Calculated properties

[MACE-MPA-0 (machine-learned potential)] GeSi2 (Imm2): volume = 21.3 Å³ per atom
[PET-OMat-S (machine-learned potential)] Co3NiH4 (Pm-3m): volume = 6.4 Å³ per atom
[DFT-PBE] TaWGe2Si2 (C2/m): volume = 15.1 Å³ per atom
[MACE-MPA-0 (machine-learned potential)] ordered Mg0.5Cd0.5Cu2 (I-4m2): volume = 14.7 Å³ per atom